First-principles data

| crystal | space group | system | theory | remark | result | expt. |
|---|---|---|---|---|---|---|
| CaC2-type barium dioxide(001) surface | - | 6.8 Å slab | MACE-MPA-0 (machine-learned potential) | - | surface energy 0.4 J/m^2 | - |
| ZnSiAsBi | R3m, no. 160 | S$_{\mathrm{As}}$ defect, on 1 of 7 sublattice sites | GGA-PBE | - | density of states N(E) averaged over approximately E$_F$ ± 0.4 eV 0.132 states/eV per atom | - |
| Cs$_2$NaCl$_3$ | P-3m1, no. 164 | - | GGA-PBEsol | - | lattice parameter along the a axis 4.499 Å; lattice parameter c 11.50 Å | - |
| Cs$_2$AgBiF$_6$ | Fm-3m, no. 225 | - | PBE0 | - | computed largest spacing between adjacent energy levels near the Fermi level 4.842 eV; computed HOMO-LUMO gap 4.842 eV | - |
| ruthenium monosilicide | P-6m2, no. 187 | - | GGA-PBEsol | - | density of states N(E) averaged over approximately E$_F$ ± 0.4 eV 0.563 states/eV per atom | - |
| Ti$_2$NbN$_3$(110) surface | I4/mmm, no. 139 | 6.4 Å slab | LDA | doubtful: it includes the strain energy of another functional's geometry | surface energy 1.8 J/m^2 | - |
| Y$_6$TaNbO$_{14}$ | C2/m, no. 12 | - | r²SCAN | doubtful | electron band mass 2.77 m_0 | - |
| CdO | - | (10-10) film, about 12 Å thick, with Ni for the outermost Cd | LDA | - | net spin moment 0.2 μB per atom | - |
| magnesium orthostannate(100) surface | Pbam, no. 55 | 5.2 Å slab | r²SCAN | - | ionization potential 6.9 eV | - |
| molybdenum digermanide(100) surface | Pnma, no. 62 | 6.3 Å slab | GGA-PBE | - | density of states N(E) averaged over approximately E$_F$ ± 0.2 eV 0.634 states/eV per atom | - |
| L12 TaCo$_3$(111) surface | Pm-3m, no. 221 | 6.2 Å slab | r²SCAN | - | density of states N(E) averaged over approximately E$_F$ ± 0.2 eV 1.319 states/eV per atom | - |
| LiBiCl$_4$ | C2/m, no. 12 | free-standing 2D crystal, 2 monolayers | PBEsol+D3(BJ) | - | computed electronic band gap 2.8 eV | - |
| ZrTaSnSe6 | P3m1 | neutral Se interstitial, 36-atom cell, from the pure elements | r²SCAN+D3(BJ) | - | formation energy E$_f$ 2.1 eV | - |
| MoSeTe | P6$_3$mc, no. 186 | free-standing 2D crystal, 2 monolayers | rev-vdW-DF2 | doubtful | ionization potential 4.4 eV | - |
| NiAs-type SnCu(10-10) surface | P6$_3$/mmc, no. 194 | 7.1 Å slab | r²SCAN | doubtful | density of states N(E) averaged over approximately E$_F$ ± 0.2 eV 0.465 states/eV per atom | - |
| SOD-magnesia(001) surface | - | 6.6 Å slab | r²SCAN | - | ionization potential 4.3 eV | MgO (Fm-3m): ionisation energy = 6.7 eV (MIES) |
| Sn3GeS4Se4 | P3m1 | sheet, 2 layers | PBE+D3(BJ) | - | mean distance to the closest neighbouring atom 2.564 Å; geometric thickness (center to center of the outermost atoms) 9.013 Å; mean layer spacing 5.906 Å | - |
| Al2S3 | R-3c | neutral S-on-Al antisite, 30-atom cell, S-rich | SevenNet-l3i5 (machine-learned potential) | - | formation energy E$_f$ 2.1 eV | - |
| Y$_2$PBrCl$_2$ | Pmmm, no. 47 | - | r²SCAN | doubtful | density of states N(E) averaged over approximately E$_F$ ± 0.4 eV 0.189 states/eV per atom | - |
| B$_2$PN | - | free-standing 2D crystal | PET-MAD-S 1.6 (machine-learned potential) | - | in-plane ⟨Y$_{2D}$⟩ 187.8 N/m | - |
| Y$_3$TlZnAs$_3$P | R3m, no. 160 | - | HSE06@PBE | - | computed electronic band gap 1.4 eV | - |
| PbSiGe$_2$(11-20) surface | R3m, no. 160 | 6.3 Å slab | LDA | - | density of states N(E) averaged over approximately E$_F$ ± 0.2 eV 0.286 states/eV per atom | - |
| NbWAlC | P63mc | Pb substituting for Al, 1 in 8 | r²SCAN | - | density of states N(E) averaged over approximately E$_F$ ± 0.4 eV 0.471 states/eV per atom | - |
| white tin (elemental tin) | - | - | PW91 | - | density of states N(E) averaged over approximately E$_F$ ± 0.2 eV 0.468 states/eV per atom; average Fermi velocity 12.86 10⁵ m/s | - |